## interstitial O at the coincidence interface of NiAl(110) with bcc Ta(110), A = 0.70 nm² per solute, coincidence lattice of 2:3 surface meshes, azimuthal rotation 0°, Ta strained by 0.1% and 0.1%
DFT (r2SCAN) results
remark: not checked against measurements; an idealized interface, with no sites tried inside the Ta; the conductor would break within itself first
free-surface segregation energy from an interstitial site in bulk NiAl (negative if bound), solute on the NiAl fracture surface: -2.65 eV

## H (interstitial) at the (110) NiAl // (0001) Ru coincidence interface, A = 0.93 nm² per solute, coincidence lattice of 8:15 surface meshes, azimuthal rotation 30°, Ru strained by -0.2% and -2.2%
DFT (r2SCAN) results
remark: not checked against measurements; an idealized interface, with no sites tried inside the Ru; the conductor would break within itself first
free-surface segregation energy from an interstitial site in bulk NiAl (negative if bound), solute on the NiAl fracture surface: -1.18 eV